## B2 YZn [No. 221]
DFT-PBEsol results
DOS within ~0.2 eV of EF: 1.161 states/eV per atom
average Fermi velocity: 2.864 10⁵ m/s

## L12 TaIr₃
DFT-PBEsol results
DOS within ~0.2 eV of EF: 0.363 states/eV per atom
average Fermi velocity: 6.063 10⁵ m/s
isotropic shear modulus μ (Hill approximation): 225.9 GPa
modulus of elasticity (Hill average): 560.2 GPa
stiffness matrix element C11: 581.4 GPa
stiffness matrix element C12: 247.7 GPa

## TiWAl4 [Amm2]
DFT-r2SCAN results
DOS within ~0.2 eV of EF: 0.570 states/eV per atom

## NiAs-type TiTe [P63/mmc]
RPBE results
DOS within ~0.2 eV of EF: 0.635 states/eV per atom

## cubic LaN (lanthanum nitride) [No. 225], in the unit cell of LaO
AM05 results
DOS within ~0.2 eV of EF: 0.237 states/eV per atom
average Fermi velocity: 4.094 10⁵ m/s
isotropic shear modulus μ (Hill approximation): 73.21 GPa
modulus of elasticity (Hill average): 192.3 GPa
stiffness matrix element C11: 298.0 GPa
stiffness matrix element C12: 109.2 GPa

## FeB-type TiSi [No. 62]
LAK results
DOS within ~0.2 eV of EF: 0.260 states/eV per atom

## trigonal WAlN₂ (tungsten aluminum nitride) [No. 156], (0001) in-plane biaxial strain of +1.5%
DFT-PBEsol results
DOS within ~0.2 eV of EF: 0.704 states/eV per atom
average Fermi velocity: 2.365 10⁵ m/s

## layered perovskite Sr₂RuO₄, (001) in-plane biaxial strain of -2.4%
LAK results
DOS within ~0.2 eV of EF: 0.426 states/eV per atom

## HfTiSe4 [Cmmm]
DFT (LDA) results
DOS within ~0.2 eV of EF: 0.162 states/eV per atom

## monoclinic GaInP₂ (gallium indium phosphide) [No. 12]
DFT-PBE results
DOS within ~0.2 eV of EF: 0.566 states/eV per atom
average Fermi velocity: 6.529 10⁵ m/s

## cubic SiGa [No. 216]
DFT-PBEsol results
DOS within ~0.2 eV of EF: 0.576 states/eV per atom
average Fermi velocity: 7.702 10⁵ m/s

## MnPt2Co [P3m1]
DFT-r2SCAN results
remark: not the ground state
DOS within ~0.2 eV of EF: 0.432 states/eV per atom
average Fermi velocity: 6.216 10⁵ m/s
degree of spin polarisation around EF: -4.80 %
largest on-site spin moment: 3.608 Bohr magnetons

## MoN [P63/mmc], +1.6% biaxial strain in the (0001) plane
DFT-PBE results
DOS within ~0.2 eV of EF: 0.393 states/eV per atom

## hcp Nb
DFT-PBEsol results
DOS within ~0.2 eV of EF: 1.379 states/eV per atom
average Fermi velocity: 4.651 10⁵ m/s
energy relative to the body-centred cubic (bcc) structure: 314.2 meV/atom

## tetragonal SrNbO₃ (strontium niobium oxide) [No. 127], uniaxial [001] strain of +0.8%
DFT-PBEsol results
DOS within ~0.2 eV of EF: 0.249 states/eV per atom

## monoclinic HfWTi₂Si₄ (hafnium tungsten titanium silicide) [No. 6], uniaxial [100] strain of +1.6%
DFT-PBEsol results
DOS within ~0.2 eV of EF: 0.538 states/eV per atom
elastic strain energy: 2.870 meV/atom
axial stress under uniaxial loading (tensile positive): 4.122 GPa

## PdZn3 [P-6m2]
r2SCAN+rVV10 results
DOS within ~0.2 eV of EF: 0.298 states/eV per atom
average Fermi velocity: 8.319 10⁵ m/s

## orthorhombic intermetallic Fe₄Co₃Ni [No. 25], (010) in-plane biaxial strain of -1%
DFT-PBE results
DOS within ~0.2 eV of EF: 0.976 states/eV per atom
degree of spin polarisation around EF: -54.75 %
largest on-site spin moment: 2.546 Bohr magnetons

## orthorhombic intermetallic AgCu₃Ni₂Sn₂ [No. 38], (010) in-plane biaxial strain of -1.5%
DFT-PBE results
DOS within ~0.2 eV of EF: 0.457 states/eV per atom
elastic strain energy: 3.194 meV/atom
half-trace of the in-plane stress tensor (compression negative): -2.022 GPa

## rhombohedral VAlO₃ (vanadium aluminum oxide) [No. 148], (0001) in-plane biaxial strain of -4.5%
optB86b-vdW results
DOS within ~0.2 eV of EF: 0.343 states/eV per atom
degree of spin polarisation around EF: -90.72 %
largest on-site spin moment: 0.866 Bohr magnetons

## hexagonal VMoS₄ (vanadium molybdenum sulfide) [No. 187]
DFT (LDA) results
DOS within ~0.2 eV of EF: 0.514 states/eV per atom
largest on-site spin moment: 0.000 Bohr magnetons

## orthorhombic Ta₂SiGe [No. 25], uniaxial [010] strain of +0.5%
WC results
DOS within ~0.2 eV of EF: 0.360 states/eV per atom
average Fermi velocity: 6.969 10⁵ m/s

## hexagonal HfMnB (hafnium manganese boride) [No. 189]
DFT-r2SCAN results
DOS within ~0.2 eV of EF: 0.312 states/eV per atom
degree of spin polarisation around EF: 8.60 %
largest on-site spin moment: 2.148 Bohr magnetons

## rhombohedral RuMoN₂ (ruthenium molybdenum nitride) [No. 166]
DFT-PBE results
DOS within ~0.2 eV of EF: 0.727 states/eV per atom
average Fermi velocity: 4.518 10⁵ m/s

## orthorhombic ZrGe₂ (zirconium germanide) [No. 63]
DFT-PBE results
DOS within ~0.2 eV of EF: 0.250 states/eV per atom

## tetragonal Pb₂TeS [No. 123]
PW91 results
remark: doubtful
DOS within ~0.2 eV of EF: 0.375 states/eV per atom
average Fermi velocity: 6.563 10⁵ m/s

## tetragonal Pb₂TiNbO₆ (lead titanium niobium oxide) [No. 123]
LAK results
DOS within ~0.2 eV of EF: 0.239 states/eV per atom
degree of spin polarisation around EF: 25.03 %
largest on-site spin moment: 0.358 Bohr magnetons

## monoclinic Pt₃PdGe₂Si₂ [No. 6], (001) in-plane biaxial strain of +3%
DFT-PBEsol results
DOS within ~0.2 eV of EF: 0.242 states/eV per atom
elastic strain energy: 17.82 meV/atom
half-trace of the in-plane stress tensor (compression negative): 6.246 GPa

## orthorhombic intermetallic Fe₂Ni [No. 67]
DFT-PBEsol results
DOS within ~0.2 eV of EF: 1.076 states/eV per atom
degree of spin polarisation around EF: 1.18 %
largest on-site spin moment: 2.364 Bohr magnetons

## orthorhombic intermetallic Mn₅FeSn₂ [No. 38]
DFT-r2SCAN results
DOS within ~0.2 eV of EF: 0.822 states/eV per atom
degree of spin polarisation around EF: -37.13 %
largest on-site spin moment: 3.083 Bohr magnetons

## rhombohedral BaAl₂RuO₆ (barium aluminum ruthenium oxide) [No. 155]
RPBE results
DOS within ~0.2 eV of EF: 0.321 states/eV per atom

## hexagonal WHfSe₂Te₂ [No. 187], in the unit cell of WMoSe₂Te₂
DFT-r2SCAN results
DOS within ~0.2 eV of EF: 0.641 states/eV per atom